According to r2SCAN, a Bi atom occupying a Si lattice site (BiSi) in Li4Pt3Si in R32 (1-in-4 replacement) (remark: doubtful: two programs disagree under PBEsol) has a substitution energy of 2.67 eV. At the mBEEF level, a Cd atom occupying a Ga lattice site (CdGa) (site 1 of 7) in Ga7P3Sb4 in Cm (1-in-21 replacement) (remark: doubtful: it includes the strain energy of another functional's geometry) shows a substitution energy of 0.73 eV. At the PBEsol level, a Ge atom occupying a Co lattice site (GeCo) in CoSn2 in I4/mcm (1-in-8 replacement) shows a substitution energy of 1.50 eV. According to LDA, a Li atom occupying a Zn lattice site (LiZn) (site 3 of 3) in Hg3Zn3S4Se2 in Pmm2 (1-in-6 replacement) (remark: doubtful: it includes the strain energy of another functional's geometry) has a substitution energy of -0.18 eV. According to PBEsol, a Mo atom occupying a Ta lattice site (MoTa) (site 2 of 2) in Ti3Ta2NbRu6 in P4mm (1-in-4 replacement) has a substitution energy of 1.16 eV. According to OFR2, a Bi atom occupying a Hf lattice site (Bi_{Hf}) in HfVS4 in P-3m1 (1-in-6 replacement) (remark: doubtful: it includes the strain energy of another functional's geometry) has a substitution energy of 5.65 eV. According to PBEsol, a Nb atom occupying an Al lattice site (NbAl) (6-fold site) in theta-Al2O3 (1-in-12 replacement) has a substitution energy of 4.03 eV. At the LDA level, an Ir atom occupying a Pt lattice site (IrPt) in PtPd3P in C2/m (1-in-6 replacement) (remark: doubtful: it includes the strain energy of another functional's geometry) shows a substitution energy of 0.67 eV.